DFT results

## orthorhombic PtSnS (platinum tin sulfide) (Pmn2_1)
r2SCAN meta-GGA results
magnetic moment per atom: 0.00 μB/atom